Calculated properties

The Zn(Pt) defect in SrPtGa3 [I4mm] (1 out of 5) was studied in rev-vdW-DF2, where its density of electronic states g(E) within roughly 0.4 eV on either side of the Fermi level equals 0.412 states/eV per atom.
Within r²SCAN, δ-Al3Ni2 [P-3m1] is found to have a density of electronic states g(E) within roughly 0.4 eV on either side of the Fermi level of 0.274 states/eV per atom.